Computed values

compound, symmetry, functional, MLIP-relaxed volume (no DFT relaxation) [Å^3/atom], energy of formation ΔEf from a machine-learned interatomic potential at the geometry optimized with that potential rather than DFT [eV atom⁻¹], "MLP-predicted formation energy with respect to competing phases for a structure relaxed by the MLP only, without DFT [meV per atom]"
ZrFe₅Pt₄, "P4/m, No. 83", "a learned potential, on a structure that the potential relaxed and DFT didn't", 14.15, -0.383, 109
Ag₃TiCl₆, "I4/mmm, No. 139", "a learned potential, on a structure that the potential relaxed and DFT didn't", 27.24, -0.988, 134
Zr₄PtSi₄, "C2/m, No. 12", "a learned potential, on a structure that the potential relaxed and DFT didn't", 16.97, -1.031, 10
KMgN, Cmce, "a learned potential, on a structure that the potential relaxed and DFT didn't", 19.58, -0.255, 252
Rb2CuO2, I4/mmm, "a learned potential, on a structure that the potential relaxed and DFT didn't", 22.21, -1.116, 69
ZnNH, "C2, No. 5", "a learned potential, on a structure that the potential relaxed and DFT didn't", 10.45, -0.110, 39
Ba₂Zn₃Ge₉, "Ia3̄d, No. 230", "a learned potential, on a structure that the potential relaxed and DFT didn't", 24.27, -0.143, 158
K₂OsTaO₆, "Fm3̄m, No. 225", "a learned potential, on a structure that the potential relaxed and DFT didn't", 12.13, -2.144, 19
RbLi₅O₃, "P2₁/m, No. 11", "a learned potential, on a structure that the potential relaxed and DFT didn't", 10.51, -1.859, 70
PmMg12In2Bi11, P-1, "a learned potential, on a structure that the potential relaxed and DFT didn't", 31.70, -0.237, 91
CuFe₄S₄, "P4mm, No. 99", "a learned potential, on a structure that the potential relaxed and DFT didn't", 15.50, -0.364, 63
LiRuGe, "P3̄m1, No. 164", "a learned potential, on a structure that the potential relaxed and DFT didn't", 13.20, -0.266, 46